| crystal | space group | case | functional | result |
|---|---|---|---|---|
| strontium iridium oxide (Sr2Ir2O7) | Fd-3m | - | r²SCAN | ρ_calc 7.86 g/cm3; formation energy with respect to competing phases 71 meV per atom; E_coh per atom 5.12 eV per atom; DOS(EF) 0.55 per eV per atom |
| zinc-blende AlP | F-43m | without spin polarization | r²SCAN | volume 20.6 A^3/atom |
| Te3SeO8 | P-1 | Ni replacing Te (Ni_Te) | the study of a defect (r2SCAN+rVV10, against HSE06's band edges) | E_f(defect) at EF = (EV + EC)/2 for the most favorable chemical potentials 0.83 eV |
| ZrGeO4 | I41/a | (001) surface | G0W0 from r2SCAN, with the vacuum from r2SCAN | quasiparticle ionisation energy (IE) from G_0W_0 9.15 eV; depth of the G0W0 quasiparticle conduction band edge below the vacuum level 2.85 eV |